Simulation summary

| Formula | Space group | System | Method | Result |
|---|---|---|---|---|
| CaIn2P2 | P63/mmc | temperature: 600, carriers: electrons, doping: 19 | r2SCAN | second-best-axis μ_n at 600 K computed with AMSET 59 cm²/Vs; ratio of POP to total scattering rate for electrons in the pristine crystal at T = 600 K 96 %; Fröhlich scattering rate for electrons in the pristine material at 600 K 70.3 per ps; electron mobility at n = 10¹⁹ cm⁻³ and 600 K (AMSET) 55 cm²/Vs; σ (AMSET, n_e = 10¹⁹ cm⁻³, T = 600 K) 88 S/cm; n-type PF_max at 600 K (AMSET, best axis) 47.2 μW/(cm K²) |
| ISSc | #59 | temperature: 600, carriers: electrons, doping: 19 | r2SCAN | second-best-axis μ_n at 600 K computed with AMSET 1 cm²/Vs; ratio of POP to total scattering rate for electrons in the pristine crystal at T = 600 K 94 %; Fröhlich scattering rate for electrons in the pristine material at 600 K 469.4 per ps; electron mobility at n = 10¹⁹ cm⁻³ and 600 K (AMSET) 2 cm²/Vs; σ (AMSET, n_e = 10¹⁹ cm⁻³, T = 600 K) 2 S/cm; n-type PF_max at 600 K (AMSET, best axis) 26.1 μW/(cm K²) |
| Pd3Se8Ta2 | #55 | temperature: 600, carriers: electrons, doping: 19 | r2SCAN | second-best-axis μ_n at 600 K computed with AMSET 74 cm²/Vs; ratio of POP to total scattering rate for electrons in the pristine crystal at T = 600 K 95 %; Fröhlich scattering rate for electrons in the pristine material at 600 K 38.0 per ps; electron mobility at n = 10¹⁹ cm⁻³ and 600 K (AMSET) 52 cm²/Vs; σ (AMSET, n_e = 10¹⁹ cm⁻³, T = 600 K) 83 S/cm; n-type PF_max at 600 K (AMSET, best axis) 57.8 μW/(cm K²) |
| CsGaS2-mC16 | - | temperature: 600, carriers: electrons, doping: 19 | r2SCAN | second-best-axis μ_n at 600 K computed with AMSET 2 cm²/Vs; ratio of POP to total scattering rate for electrons in the pristine crystal at T = 600 K 98 %; Fröhlich scattering rate for electrons in the pristine material at 600 K 821.5 per ps; electron mobility at n = 10¹⁹ cm⁻³ and 600 K (AMSET) 2 cm²/Vs; σ (AMSET, n_e = 10¹⁹ cm⁻³, T = 600 K) 4 S/cm; n-type PF_max at 600 K (AMSET, best axis) 8.2 μW/(cm K²) |
| BiIrS | P213 | temperature: 600, carriers: electrons, doping: 19 | r2SCAN | second-best-axis μ_n at 600 K computed with AMSET 45 cm²/Vs; ratio of POP to total scattering rate for electrons in the pristine crystal at T = 600 K 87 %; Fröhlich scattering rate for electrons in the pristine material at 600 K 42.8 per ps; electron mobility at n = 10¹⁹ cm⁻³ and 600 K (AMSET) 39 cm²/Vs; σ (AMSET, n_e = 10¹⁹ cm⁻³, T = 600 K) 62 S/cm; n-type PF_max at 600 K (AMSET, best axis) 75.6 μW/(cm K²) |
| zincblende MgTe | - | temperature: 600, carriers: electrons, doping: 19 | r2SCAN | second-best-axis μ_n at 600 K computed with AMSET 55 cm²/Vs; ratio of POP to total scattering rate for electrons in the pristine crystal at T = 600 K 95 %; Fröhlich scattering rate for electrons in the pristine material at 600 K 115.1 per ps; electron mobility at n = 10¹⁹ cm⁻³ and 600 K (AMSET) 41 cm²/Vs; σ (AMSET, n_e = 10¹⁹ cm⁻³, T = 600 K) 65 S/cm; n-type PF_max at 600 K (AMSET, best axis) 11.2 μW/(cm K²) |
| Cu2HgSiTe2S2 | C2 | temperature: 600, carriers: electrons, doping: 19 | r2SCAN | second-best-axis μ_n at 600 K computed with AMSET 169 cm²/Vs; ratio of POP to total scattering rate for electrons in the pristine crystal at T = 600 K 93 %; Fröhlich scattering rate for electrons in the pristine material at 600 K 58.0 per ps; electron mobility at n = 10¹⁹ cm⁻³ and 600 K (AMSET) 105 cm²/Vs; σ (AMSET, n_e = 10¹⁹ cm⁻³, T = 600 K) 168 S/cm; ratio of the maximum n-type power factor along the best axis to the worst-axis power factor at the same carrier concentration (AMSET, 600 K) 2.1 |